Calculated properties

When TiV2Al (space group F-43m) is calculated with r²SCAN, the Curie Weiss temperature is 235 K.
When HfTi2Al2 (space group P4/mbm) is calculated with r²SCAN (remark: The state that began with all its spins parallel has lost its moments, and lies 38 meV per spin above this order in r2SCAN, which is far less than parallel spins do in the model. So its spins don't follow the model, and none of these values can be relied on), the Curie Weiss temperature is -308 K.
When RuPt8 (space group I4/mmm) is calculated with r²SCAN, the Curie Weiss temperature is 303 K.
We ran r²SCAN on V3AuN (space group Pm-3m, cubic) and found that its Curie Weiss temperature is -265 K.
When TaCoIr (space group P63/mmc, hexagonal) is calculated with r²SCAN (remark: With all its spins parallel, the crystal lies 4.4 meV per spin above this order in r2SCAN, which is far less than in the model. So its spins don't follow the model, and none of these values can be relied on), the Curie Weiss temperature is 74 K.
When TaFe2Al5 (space group I4/mmm) is calculated with r²SCAN, the Curie Weiss temperature is 44 K.
When La2Co2Zn2C (space group C2/m) is calculated with r²SCAN (remark: The state that began with all its spins parallel has lost its moments, and lies 21 meV per spin above this order in r2SCAN, which is far less than parallel spins do in the model. So its spins don't follow the model, and none of these values can be relied on), the Curie Weiss temperature is -322 K.
When Y2Mn2B2C (space group C2/m, monoclinic) is calculated with r²SCAN, the Curie Weiss temperature is 558 K.
When La4SiBi2 (space group I-42d) is calculated with r²SCAN, the Curie Weiss temperature is 182 K.
We ran r²SCAN on Co3Si (space group Pm-3m) and found that its Curie Weiss temperature is 751 K.
When Cr2CoRh (space group Pmmm, orthorhombic) is calculated with r²SCAN (remark: With all its spins parallel, the crystal lies 51 meV per spin above this order in r2SCAN, which is far less than in the model. So its spins don't follow the model, and none of these values can be relied on), the Curie Weiss temperature is -1490 K.
We ran r²SCAN on Ti6NiCu (space group I4/mmm, tetragonal) and found that its Curie Weiss temperature is 0.19 K.